FOV (space group P2₁/c, monoclinic) by r²SCAN+U shifted to the HSE06 gap => principal refractive index at 589 nm (axis close to the bc-plane normal) 1.93, index of refraction for b-polarized light (589 nm) 2.05, refractive index n for 589 nm light polarised at 4° to the c axis 2.06
C₁₄H₁₆BrNO₄ (space group P2₁, monoclinic) by r²SCAN+rVV10 => E(VB) − E(VB−1) 0.13 eV
CaH4C4O6 (space group C2221) by r²SCAN+SOC => magnitude of the valence-band spin splitting 1 meV, conduction band spin-splitting energy 0.00 meV
CsF₆PdTl (space group Imma, orthorhombic) by r2SCAN meta-GGA => calculated band gap 0.0 eV